We ran SevenNet-l3i5 (machine-learned potential) on Pb₂GeSn (P3m1) and found that its minimum optical phonon frequency ω_min at the Γ point (imaginary modes negative) is 16.15 1/cm.
We ran MACE-MPA-0 (machine-learned potential) on CuPt-ordered GaInP₂ (R3m) and found that its minimum optical phonon frequency ω_min at the Γ point (imaginary modes negative) is 67.77 1/cm.
We ran CHGNet 0.3.0 (machine-learned potential) on cubic perovskite CsGeBr₃ and found that its minimum optical phonon frequency ω_min at the Γ point (imaginary modes negative) is -122.2 1/cm.
When Sn₂CdCa (P4/mmm) ((001)-plane biaxial strain: -1.2%) is calculated with PET-OMat-S (machine-learned potential), the minimum optical phonon frequency ω_min at the Γ point (imaginary modes negative) is 56.30 1/cm.
We ran DFT-PBEsol on ZrTiO4 (Pmma) (-4.5% biaxial strain in the (001) plane, other dimensions held) and found that its minimum optical phonon frequency ω_min at the Γ point (imaginary modes negative) is -184.2 1/cm, its mean electronic dielectric constant ε_∞ is 5.437 and its isotropically averaged refractive index n(λ → ∞) is 2.332. In experiments on ZrTiO4 (Pbcn), the refractive index is 2.2 (film, at 500 nm).
We ran DFT (LDA) on C11b NbSi₂ (I4/mmm) ((001)-plane biaxial strain: -0.5%) and found that its minimum optical phonon frequency ω_min at the Γ point (imaginary modes negative) is 273.7 1/cm.
When ZnMgO₂ (R3m) ((0001)-plane biaxial strain: +2.4%) is calculated with DFT-r2SCAN, the minimum optical phonon frequency ω_min at the Γ point (imaginary modes negative) is 128.5 1/cm, the mean electronic dielectric constant ε_∞ is 3.532, the isotropically averaged refractive index n(λ → ∞) is 1.879 and the n_e − n_o is -0.048.
We ran PET-OMAD-S (machine-learned potential) on HfZrO₄ (P4̄m2) (pressure: 3 GPa) and found that its minimum optical phonon frequency ω_min at the Γ point (imaginary modes negative) is 113.0 1/cm.
When Mg₄PI₅ (P6̄2m) is calculated with DFT-PBE, the minimum optical phonon frequency ω_min at the Γ point (imaginary modes negative) is -129.8 1/cm, the mean electronic dielectric constant ε_∞ is 4.519 and the isotropically averaged refractive index n(λ → ∞) is 2.126.
When fluorite-type CoSi2 (Fm-3m) (+1.5% shear strain between [001] and [110]) is calculated with DFT (LDA), the minimum optical phonon frequency ω_min at the Γ point (imaginary modes negative) is 338.6 1/cm.
When AgCoY₂ (P4/mmm) is calculated with PET-OMat-S (machine-learned potential), the minimum optical phonon frequency ω_min at the Γ point (imaginary modes negative) is 86.15 1/cm.
We ran PET-OMat-S (machine-learned potential) on Ba2TiFeO6 (P4/mmm) and found that its minimum optical phonon frequency ω_min at the Γ point (imaginary modes negative) is -195.0 1/cm.
We ran PET-MAD-S 1.6 (machine-learned potential) on Mg2Zn3SeTe4 (Imm2) and found that its minimum optical phonon frequency ω_min at the Γ point (imaginary modes negative) is 41.17 1/cm.
When B20 NiSi (P213) is calculated with PET-OMAD-S (machine-learned potential), the minimum optical phonon frequency ω_min at the Γ point (imaginary modes negative) is 116.9 1/cm.
We ran PET-MAD-S 1.6 (machine-learned potential) on In₆N₂As₃Sb (P3m1) and found that its minimum optical phonon frequency ω_min at the Γ point (imaginary modes negative) is 26.58 1/cm.
We ran MACE-MPA-0 (machine-learned potential) on cubic perovskite NiKF₃ (Pm3̄m) (under biaxial strain of +1.5% in the (001) plane, other dimensions fixed) (remark: not the ground state) and found that its minimum optical phonon frequency ω_min at the Γ point (imaginary modes negative) is 120.3 1/cm.